Calculated properties

Within DFT (r2SCAN), C on Si's site with added H near the interface of nitrided SiO2 on the polar faces of 4H-SiC (d = 3.2 Å into 4H-SiC, interface 1, 4H-SiC (0001) (Si face)/nitrided SiO2) (remark: one site in one model; the passivant doesn't stay bonded at the defect; not checked against measurements) is found to have a binding energy (positive if bound) relative to interstitial H 4.9 Å into the 4H-SiC (Fermi level at the VBM of 4H-SiC) of 2.45 eV and a binding energy (positive if bound) relative to interstitial H 4.9 Å into the 4H-SiC (Fermi level at mid-gap of 4H-SiC) of 2.90 eV.